Simulation summary

Task: estimate the PET-OMat-S (machine-learned potential) result for Ni3FePd5Co3 in P31m.
Answer: E_f 0.0 eV per atom